Computed values

According to DFT-r2SCAN, neutral Ni on the P site (Ni$_{\mathrm{P}}$) in CeNi$_2$P$_2$ (I4/mmm) (25-atom host supercell) has an average outward relaxation of the first-neighbor shell around the defect of 0.064 angstrom and a maximum host-atom displacement of 0.077 angstrom.